K3PtIn (space group P-3m1) was studied in r2SCAN meta-GGA, where its cell volume per atom equals 47.2 Å^3/atom.
Within r2SCAN meta-GGA, orthorhombic TlBaP (space group Pnma) is found to have a shear modulus of 17 GPa and an elastic modulus (E) of 44 GPa.
tetragonal ordered TaW0.5Mo1.5 (space group P4mm) (spin-orbit: if heavy) was studied in the bands' velocities (r²SCAN, with PBEsol's spin-orbit correction), where its unscreened plasma frequency (r2SCAN, spin-orbit corrected where applicable) equals 6.39 eV.
Within r2SCAN meta-GGA, monoclinic V2PbBaCs2O8(110) surface (space group P21) is found to have a γ_surf of 0.34 J/m2.